DFT-LDA predicts that the (110) surface plane of tetragonal AlPt5Mg4 in P4/mmm (8.3 Å film) has a theoretical band gap of 0.0 eV.
GGA-PBEsol predicts that the (10-10) surface of TaIrAl in P-62m (6.4 Å film) has a density of states N(E) averaged over approximately EF ± 0.2 eV of 0.863 states/eV per atom.
GGA-PBEsol gives the (010) surface of HfCrSi in Pnma (6.8 Å film) a surface formation energy of 2.7 J/m2.
HSE gives tetragonal Cu10PtAg in I4/mmm a theoretical band gap of 0.0 eV.
HSE predicts that CsRbNa2SeS in Imm2 has an average distance between Se and its 4 nearest neighbours of 2.943 angstrom.
vdW-DF2 predicts that orthorhombic Al6RhNi2Co2Ru in Pmm2 (remark: doubtful: it includes the strain energy of another functional's geometry) has a RuCo2Ni3Al6–RuCo2Rh3Al6 mixing energy (Pmm2 endmembers as reference) of 0.931 meV/atom.
GGA-PBEsol gives the (100) surface plane of tetragonal BiYSe in P4/nmm (6.3 Å film) a WF of 4.5 eV.
MACE-MPA-0 (machine-learned potential) gives triclinic AgLiK2Rb2As2 in P-1 a transverse sound velocity vt of the polycrystalline aggregate of 1.600 km s⁻¹ and a Debye temperature from elastic constants of 167.4 K.
HSE gives the (010) surface plane of monoclinic GaCu2Ca2 in C2/c (5.6 Å film) (remark: doubtful: it includes the strain energy of another functional's geometry) a surface formation energy of 0.8 J/m2.
optB86b-vdW gives the neutral chlorine self-interstitial in monoclinic AlSCl in P21/m (48-atom cell) (remark: doubtful) a cell spin magnetic moment of 0.001 μ_B and a maximum local spin moment of 0.000 μ_B.
r²SCAN gives orthorhombic PtBa2Si in Amm2 an atomic volume of 31 Å3/atom.
DD-RSH-CAM predicts that a neutral interstitial lithium atom in monoclinic Na2Te3Mo3O16 in C2 (24-atom cell) (remark: doubtful: the result may have an error that comes from the set-up or the analysis) has a maximum local spin moment of 0.494 μ_B.
GGA-PBEsol gives monoclinic SnCdAgCuSe4 in C2 an atomic volume of 26 Å3/atom.
GGA-PBEsol gives the (110) surface plane of tetragonal CuAu in I41/amd (12.0 Å film) a surface formation energy of 1.5 J/m2.
HSE gives the (11-20) surface plane of rhombohedral Bi2HgRb2Cs2 in R-3m (9.5 Å film) a theoretical band gap of 0.6 eV.
GGA-PBEsol gives CaCu5-type Ni5Yb a spin polarisation of the electronic states near the Fermi level of -41.46 % and a maximum local spin moment of 0.453 μ_B.
GGA-PBEsol predicts that a neutral interstitial hydrogen atom in tetragonal Au2Pd5V in I4/mmm (32-atom cell) (remark: doubtful: it relaxed to a cell whose proportions differ from the given one's by over 8%) has a density of states N(E) averaged over approximately EF ± 0.4 eV of 0.802 states/eV per atom, a cell spin magnetic moment of 0.059 μ_B and a maximum local spin moment of 0.709 μ_B.
HSE gives a gallium substitutional on copper (site 1 of 2) in monoclinic copper(II) orthovanadate in P21/c (1 in 6) (remark: not the ground state; doubtful) a theoretical maximum gap around the Fermi energy of 2.136 eV. Experiment gives Cu3V2O8 (phase not stated) a band gap of 2.0 eV (n-type, approximate).
HSE gives tetragonal AlWTa2 in P4/mmm a density of states N(E) averaged over approximately EF ± 0.4 eV of 0.414 states/eV per atom, a G_Hill of 100.5 GPa, a Young's modulus E in the Hill approximation of 260.2 GPa, an elastic tensor component C11 of 299.2 GPa, an elastic tensor component C12 of 178.6 GPa and an elastic tensor component C13 of 147.3 GPa.
DFT-LDA gives hexagonal lanthanum scandate in P-6m2 (remark: doubtful: it includes the strain energy of another functional's geometry) a formation energy from the elements of -3.5 eV atom⁻¹.
GGA-PBEsol gives the (11-20) surface plane of rhombohedral Nb2TaHfC4 in R3m (7.9 Å film) a density of states N(E) averaged over approximately EF ± 0.2 eV of 0.352 states/eV per atom.
HSE predicts that the neutral selenium self-interstitial in tetragonal ordered Zr0.5Ti0.5SiSe in P4mm (48-atom cell, from the pure elements) (remark: doubtful: it includes the strain energy of another functional's geometry) has a ΔEf of 5.3 eV.
r²SCAN gives a neutral Mg-on-Nb antisite (site 2 of 2) in MgZrNb2O8 in C2 (24-atom cell) a cell spin magnetic moment of 3 μ_B and a maximum local spin moment of 0.763 μ_B.
r2SCAN+D3(BJ) predicts that the (110) surface plane of orthorhombic AgPtLa2Mg4 in Amm2 (3.9 Å film) has a WF of 2.9 eV.